Calculated properties

Cu2CdSiS4(100) in No. 121, 10.8 Å thick film by r2SCAN+SOC -> surface energy 0.90 J/m²
LaNiGe2(001) in No. 63, 4.2 Å thick film by r2SCAN+rVV10 -> surface energy 1.38 J/m²